Calculated properties

Crystal	Space group	Theory	Result
cubic MgSe₄Zn₃	P-43m, cubic	r2SCAN meta-GGA	elastic stiffness constant C44 35.41 GPa; Poisson's ratio (Hill) 0.315; longitudinal wave speed cL in a polycrystal 4.486 km s⁻¹; transverse elastic wave velocity in the polycrystal 2.331 km s⁻¹; Debye temperature ΘD from the average sound velocity 270.8 K
tetragonal Co₂FeGa₃	P4/mmm, tetragonal	PET-OMat-S (machine-learned potential)	elastic stiffness constant C44 102.5 GPa; Poisson's ratio (Hill) 0.315; longitudinal wave speed cL in a polycrystal 5.553 km s⁻¹; transverse elastic wave velocity in the polycrystal 2.884 km s⁻¹; Debye temperature ΘD from the average sound velocity 419.7 K
tetragonal B₂In₂PSb₃	P-4m2, tetragonal	PET-OMat-S (machine-learned potential)	elastic stiffness constant C44 37.16 GPa; Poisson's ratio (Hill) 0.300; Vickers hardness (empirical model) 4.443 GPa; longitudinal wave speed cL in a polycrystal 4.308 km s⁻¹; transverse elastic wave velocity in the polycrystal 2.304 km s⁻¹; Debye temperature ΘD from the average sound velocity 264.7 K
rhombohedral Mg₅PbSSe₅	R3, rhombohedral	PET-MAD-S 1.6 (machine-learned potential)	elastic stiffness constant C44 14.94 GPa; Poisson's ratio (Hill) 0.364; longitudinal wave speed cL in a polycrystal 3.955 km s⁻¹; transverse elastic wave velocity in the polycrystal 1.827 km s⁻¹; Debye temperature ΘD from the average sound velocity 203.3 K
Co2Pt2Ni3	R3m	MACE-MPA-0 (machine-learned potential)	elastic stiffness constant C44 78.51 GPa; Poisson's ratio (Hill) 0.310; longitudinal wave speed cL in a polycrystal 5.091 km s⁻¹; transverse elastic wave velocity in the polycrystal 2.673 km s⁻¹; Debye temperature ΘD from the average sound velocity 381.3 K
hexagonal AuIn₃La₃Pt₂	P-62m, hexagonal	SevenNet-l3i5 (machine-learned potential)	elastic stiffness constant C44 21.59 GPa; Poisson's ratio (Hill) 0.395; longitudinal wave speed cL in a polycrystal 3.250 km s⁻¹; transverse elastic wave velocity in the polycrystal 1.357 km s⁻¹; Debye temperature ΘD from the average sound velocity 156.6 K
hexagonal BiO₃Ti	P6₃/mmc, hexagonal	SevenNet-0 (machine-learned potential)	elastic stiffness constant C44 55.99 GPa; Poisson's ratio (Hill) 0.409; longitudinal wave speed cL in a polycrystal 5.034 km s⁻¹; transverse elastic wave velocity in the polycrystal 1.974 km s⁻¹; Debye temperature ΘD from the average sound velocity 276.1 K
tetragonal Ga₂MoNb₂	P4/mbm, tetragonal	PET-OMAD-S (machine-learned potential)	elastic stiffness constant C44 129.8 GPa; Poisson's ratio (Hill) 0.297
trigonal Ga₄In₂PSb₅	P3m1, trigonal	PET-MAD-S 1.6 (machine-learned potential)	elastic stiffness constant C44 21.91 GPa; Poisson's ratio (Hill) 0.273; Vickers hardness (empirical model) 3.892 GPa; longitudinal wave speed cL in a polycrystal 3.913 km s⁻¹; transverse elastic wave velocity in the polycrystal 2.186 km s⁻¹; Debye temperature ΘD from the average sound velocity 234.6 K
tetragonal BeMgP₄Pb₂	I-4, tetragonal	PET-OMat-S (machine-learned potential)	elastic stiffness constant C44 39.00 GPa; Poisson's ratio (Hill) 0.279; longitudinal wave speed cL in a polycrystal 4.387 km s⁻¹; transverse elastic wave velocity in the polycrystal 2.430 km s⁻¹; Debye temperature ΘD from the average sound velocity 279.6 K
tetragonal CoFe₆Ni₃	P4mm, tetragonal	SevenNet-l3i5 (machine-learned potential)	elastic stiffness constant C44 128.9 GPa; Poisson's ratio (Hill) 0.196; longitudinal wave speed cL in a polycrystal 4.759 km s⁻¹; transverse elastic wave velocity in the polycrystal 2.926 km s⁻¹; Debye temperature ΘD from the average sound velocity 427.0 K
cubic Au₂Si	Fm-3m, cubic	DFT (PBEsol)	elastic stiffness constant C44 31.87 GPa; Poisson's ratio (Hill) 0.394; longitudinal wave speed cL in a polycrystal 3.705 km s⁻¹; transverse elastic wave velocity in the polycrystal 1.550 km s⁻¹; Debye temperature ΘD from the average sound velocity 200.0 K
tetragonal AlMn₃Nb₂	P4/mmm, tetragonal	PET-OMat-S (machine-learned potential)	elastic stiffness constant C44 61.25 GPa; Poisson's ratio (Hill) 0.299; longitudinal wave speed cL in a polycrystal 5.942 km s⁻¹; transverse elastic wave velocity in the polycrystal 3.180 km s⁻¹; Debye temperature ΘD from the average sound velocity 439.0 K
trigonal F₆H₈P₂Ti	P-3m1, trigonal	SevenNet-l3i5+D3(BJ) (machine-learned potential)	elastic stiffness constant C44 13.46 GPa; Poisson's ratio (Hill) 0.360
trigonal O₆ScTaTi	P-31c, trigonal	SevenNet-0 (machine-learned potential)	elastic stiffness constant C44 75.78 GPa; Poisson's ratio (Hill) 0.301; longitudinal wave speed cL in a polycrystal 6.673 km s⁻¹; transverse elastic wave velocity in the polycrystal 3.558 km s⁻¹; Debye temperature ΘD from the average sound velocity 522.0 K
tetragonal NbO₄Zr	I-4m2, tetragonal	SevenNet-l3i5 (machine-learned potential)	elastic stiffness constant C44 21.51 GPa; Poisson's ratio (Hill) 0.431; longitudinal wave speed cL in a polycrystal 6.481 km s⁻¹; transverse elastic wave velocity in the polycrystal 2.259 km s⁻¹; Debye temperature ΘD from the average sound velocity 315.1 K